DFT (r2SCAN) predicts that CdTiSi₂O₇ in No. 5 (same cell size and shape as CdZrSi₂O₇) has an onset of strong absorption (10 per μm) of 3.241 eV, a reflectance at 589 nm of 12.64 %, a refractive index at 589 nm of 2.104, an extinction coefficient at 589 nm of 0.000, a refractive index at 193 nm of 1.790 and an extinction coefficient at 193 nm of 0.755.

DFT (r2SCAN) predicts that K2TaNbO6 in Cm (+1% uniaxial strain along [001]) (remark: doubtful: two programs disagree under PBEsol) has a longest distance from O to its first shell of neighbours of 2.153 Å.

PET-MAD-S 1.6 (machine-learned potential) predicts that TaRuAl in No. 38 has a bulk modulus of 196 GPa.

DFT-PBEsol gives Mn₅Rh in No. 38 a computed band gap of 0.00 eV.